Computed values

HISS run on ZrP₂O₆F₂, nanosheet finished: ionisation energy = 9.96 eV
SG4 run on Ti2TaRu4Al [P4/mmm], Pd substituting for Ru, 1 in 16 finished: mean density of states in a window of roughly ±0.4 eV centred on EF = 0.339 states/eV per atom
v2-sregTM run on Mg₃Y₃AuCu₂ [P6̄2m], (101̄0) surface plane, film thickness 12.8 Å finished: theoretical electronic band gap = 0.00 eV
r²SCAN run on In₃GaAl₃N₇ [Cm] finished: crystallographic density Dx = 5.588 g/cm³, average nearest-neighbor distance = 1.946 angstrom, cell parameter a = 23.69 angstrom, b-axis lattice constant = 3.273 angstrom, lattice constant c = 4.637 angstrom, angle between the a and c axes of the conventional cell = 101.3 °
HSE06 run on SrCaPtAl [R3m], (112̄0) surface plane, film thickness 8.6 Å (remark: doubtful) finished: mean density of states in a window of roughly ±0.2 eV centred on EF = 0.661 states/eV per atom
LDA run on Ti5Ni3 [P4/mmm], (110) surface, 8.4 Å film finished: mean density of states in a window of roughly ±0.2 eV centred on EF = 1.189 states/eV per atom
HSE06 run on MgZrPdCu [F4̄3m], (110) surface plane, film thickness 11.3 Å (remark: doubtful: it includes the strain energy of another functional's geometry) finished: E_surf = 1.44 J m⁻²
PET-MAD-S 1.6 (machine-learned potential) run on ordered In₀.₃₇₅Ga₀.₁₂₅Al₀.₅Sb [Pm], neutral vacancy on the Sb sublattice (VSb) (site 1 of 8), 32-site supercell, all Δμ = 0 relative to the elemental phases finished: defect formation energy = 2.46 eV
rev-vdW-DF2 run on FeCoPBr [Pmm2], nanosheet, layer count 3 finished: mean density of states in a window of roughly ±0.2 eV centred on EF = 0.697 states/eV per atom
PBEsol run on perovskite LaZrNO₂, neutral native N interstitial (Nᵢ), 40-site supercell, all Δμ = 0 relative to the elemental phases finished: defect formation energy = 1.17 eV
PET-OMat-S (machine-learned potential) run on Ti₆Cu₄In₃Pb₃ [Amm2] finished: ΔEf = -0.02 eV per atom
PBEsol run on tetragonal perovskite SrRuO₃ [I4/mcm], Hf substituting for Sr (HfSr), sublattice concentration 1/8 finished: mean density of states in a window of roughly ±0.4 eV centred on EF = 0.577 states/eV per atom, spin polarisation of the electronic states near the Fermi level = -26.61 %, total magnetization of the cell = 11.66 μ_B, largest local magnetic moment (spin contribution) = 0.874 μ_B
r²SCAN run on CoAl [P2₁3] finished: G_Hill = 107.6 GPa, isotropic Young's modulus in the Voigt–Reuss–Hill (VRH) scheme = 269.8 GPa, C11 = 336.0 GPa, C12 = 105.6 GPa, C44 = 102.8 GPa, Poisson's ratio (Hill) = 0.254; vs observed: CoAl (Pm-3m): Young's modulus = 300 GPa
rev-vdW-DF2 run on PtTeCl₂ [P1̄], nanosheet, number of layers: 1 finished: electron effective mass m* = 0.84 m₀
r²SCAN run on B1 TiC, Si substituting for C (SiC), sublattice concentration 1/27 finished: mean density of states in a window of roughly ±0.4 eV centred on EF = 0.148 states/eV per atom
r²SCAN+rVV10 run on LaCo₂BP [I4mm], neutral vacancy on the La sublattice (VLa), 25-site supercell, all Δμ = 0 relative to the elemental phases finished: defect formation energy = 3.75 eV